We ran r2SCAN on LaHfNbIr2 in I-4m2 and found that its electric field gradient Vzz at Ir is -23.4 ×10²¹ V/m², its asymmetry parameter of the electric field gradient at Ir is 0.24, its Ir quadrupolar coupling constant CQ (absolute value) is 462 MHz and its highest-frequency Ir NQR line is 233 MHz. When the Mössbauer hyperfine parameters of 193Ir in orthorhombic Ti₃Ir₂CuGa₂Al in Amm2 is calculated with r2SCAN, the quadrupolar splitting for Ir is 2.83 mm/s, the electric field gradient Vzz at Ir is 18.0 ×10²¹ V/m² and the asymmetry parameter of the electric field gradient at Ir is 0.35. We ran r2SCAN+rVV10 on AuGaTe in P21/c and found that its electric field gradient Vzz at Au is 33.4 ×10²¹ V/m², its asymmetry parameter of the electric field gradient at Au is 0.42, its Au quadrupolar coupling constant CQ (absolute value) is 442 MHz and its highest-frequency Au NQR line is 227 MHz. We ran r2SCAN on CeCrOSe2 in C2/m and found that its average Bader volume of Ce is 18.4 Å³, its average Bader volume of Cr is 10.4 Å³, its average Bader volume of O is 12.2 Å³ and its average Bader volume of Se is 26.3 Å³. We ran r2SCAN on the 193Ir Mössbauer spectrum of AcHfIrO6 in P312 and found that its quadrupolar splitting for Ir is 3.36 mm/s, its electric field gradient Vzz at Ir is 21.7 ×10²¹ V/m² and its asymmetry parameter of the electric field gradient at Ir is 0.08. We ran r2SCAN on a film of amorphous Hf₂Nb₂O₉ on GaN (remark: a learned potential made the glass) and found that its density of the insulating layer is 6.002 g/cm3 and its insulator's high-frequency relative permittivity ε∞ is 4.048. We ran r2SCAN shifted to the HSE06 gap on triclinic Ag₂RhV₂Se₆ in P-1 and found that its long-wavelength index of refraction is 3.15, its ε_inf is 9.91, its n at 589 nm is 3.79, its long-wavelength Δn is 0.287, its birefringence (λ = 589 nm) is 0.935 and its direct-transition absorption onset at α = 1 × 10⁴ cm⁻¹ is 1.48 eV. When tetragonal Gd₂Zn₂SbAsO₂ in P4mm is calculated with r2SCAN + spin-orbit coupling, the magnetic anisotropy constant K is -0.21 MJ/m³ and the magnetocrystalline anisotropy energy is -0.096 meV per magnetic atom. We ran r2SCAN+rVV10 on the ML arsenene/Ir (110) interface (remark: the sheet didn't stay whole) and found that its vacuum level with the sheet relative to that without it is -0.414 eV. When orthorhombic Mn₂Ni₃Rh₃ in Pmmm is calculated with r2SCAN + spin-orbit coupling, the magnetic anisotropy constant K is 0.39 MJ/m³ and the magnetocrystalline anisotropy energy is 0.049 meV per magnetic atom. We ran r2SCAN+rVV10 on orthorhombic Cs₄U₃S₁₀ in Cmcm and found that its average Bader volume of Cs is 36.4 Å³, its average Bader volume of U is 18.1 Å³ and its average Bader volume of S is 31.0 Å³. We ran r2SCAN with HSE06 band edges on Cl on O's site in LaNbO4 in I41/a (remark: further charges may be stable) and found that its donor ionization energy (+/0) is 1.51 eV. When rhombohedral Ba₂Pd₆AuB in R-3m is calculated with r2SCAN, the electric field gradient Vzz at Au is -37.1 ×10²¹ V/m², the asymmetry parameter of the electric field gradient at Au is 0.00, the Au quadrupolar coupling constant CQ (absolute value) is 490 MHz and the highest-frequency Au NQR line is 245 MHz. When a W self-interstitial in 3R-tungsten diselenide is calculated with HSE06 (remark: further charges may be stable), the (2+/+) thermodynamic transition level above the valence band edge is 0.52 eV, the (2+/+) thermodynamic transition level below the conduction band edge is 1.02 eV, the (+/0) thermodynamic transition level above the valence band edge is 1.03 eV and the donor ionization energy (+/0) is 0.51 eV. We ran r2SCAN on NbCoRhZn in F-43m and found that its paramagnetic Curie temperature θp is -69 K. We ran r2SCAN on V4AuC3 in P63/mmc and found that its electric field gradient Vzz at Au is -16.3 ×10²¹ V/m², its asymmetry parameter of the electric field gradient at Au is 0.00, its Au quadrupolar coupling constant CQ (absolute value) is 216 MHz and its highest-frequency Au NQR line is 108 MHz.